BiSbTe3 (C2/m)
functional: optB86b-vdW
remark: doubtful: it includes the strain energy of another functional's geometry
enthalpy of mixing ΔH_mix from the P-3m1 end members Sb2Te3 and Bi2Te3: 1.362 meV/atom